the study of a defect (r²SCAN, against HSE06's band edges, with one trapped carrier's self-interaction removed) gives Be on Ga's site in β-Ga2O3 (C2/m) a defect formation enthalpy at mid-gap E_F under the growth conditions most favourable to the defect of 1.26 eV.
the study of a defect (r²SCAN, against HSE06's band edges) predicts that a nickel dopant on an aluminum site (Ni_Al) in AlN has a defect formation enthalpy at mid-gap E_F under the growth conditions most favourable to the defect of 2.73 eV, a defect PL peak position of 2.28 eV and a classical barrier for nonradiative carrier capture of 2.08 eV.
the study of a defect (r²SCAN, against HSE06's band edges, with one trapped carrier's self-interaction removed) gives Sb on Se's site in CdZn3Se4 (P-43m) a defect formation enthalpy at mid-gap E_F under the growth conditions most favourable to the defect of 1.27 eV.